Calculated properties

formula; theory; one-dimensional r.m.s. amplitude of vibration of cobalt atoms at 298 K [Å]; one-dimensional r.m.s. amplitude of vibration of germanium atoms at 298 K [Å]; one-dimensional r.m.s. amplitude of vibration of oxygen atoms at 298 K [Å]
monoclinic CoGeO3; r2SCAN+U; 0.074; 0.064; 0.079